Compound; Space group; System; Functional; Computed bandgap energy [eV]; experiment
tetragonal Rb2SrCdAs2; P-4m2; -; PBEsol+SOC; 0.4; -
zinc-blende Sn0.5Si0.5; -; -; r²SCAN0; 1.8; -
Co2PtNiAlSi; I212121; -1% biaxial strain in the (100) plane; SG4; 0.0; -
cubic Mn3Rh; Pm-3m; +2.25% biaxial strain in the (001) plane; GW (G0W0 from PBE); 0.0; -
rhombohedral Na2LiInCl6; R3; -; r²SCAN; 4.6; -
InGaAs2; Cm; -0.75% biaxial strain in the (001) plane; HSE06; 0.7; Ga0.5In0.5As (alloy, F-43m): band gap = 0.72 eV (polycrystal, 300 K, direct, n = 5e16 to 2.5e18 cm-3, photoconductivity)
tetragonal TiPt4Al3; I4/mmm; -; r²SCAN+SOC; 0.0; -
CoMo3; C2/m; -; PBEsol; 0.0; -
germanane (germanium monohydride); P-3m1; -; MN12-SX; 0.6; -
triclinic ordered Mg0.2Zn0.8Te0.6Se0.4; P1; -; HSE06; 2.3; -
cubic ScMnCo4; F-43m; -; PBEsol+DMFT; 0.0; -
cubic RuRhGaGe; F-43m; -; HSE12s; 0.0; -